First-principles data

[r²SCAN] ordered ScPtGa0.5Al1.5 in Cm: E_form = -1.0 eV/atom
[r2SCAN+rVV10] Tb6OsI10 in P-1: E_form = -1.4 eV/atom